TbNiGa in Pnma, (201) surface, no spin; r²SCAN (remark: perhaps lowered by a distortion); surface energy: 1.36 J/m²
(0001)-oriented MgNi4O8 surface in R-3m; r2SCAN+U (remark: may be polar); surface energy: 1.35 J/m²